First-principles data

ordered GaP0.2As0.8 [I-4m2]; SCAN+rVV10; hole effective mass (harmonic mean over directions): 0.113 m₀